- reaction Mo((CH3)3CN)2(NH3)* → Mo((CH3)3CNH)((CH3)3CN)(NH2)* on Mo/N-terminated β-Mo2N(001): harmonic transition-state theory on optB88-vdW//rev-vdW-DF2 (remark: the same calculation in rev-vdW-DF2 missed its lab check on barriers; the program warned about an electronic state) log10 of the rate constant of the forward reaction in s⁻¹ at 200 °C 3.0, log10 of the rate constant of the forward reaction in s⁻¹ at 300 °C 4.6, log10 of the rate constant of the forward reaction in s⁻¹ at 400 °C 5.7, log10 kr (s⁻¹) for the reverse reaction at 300 °C 2.7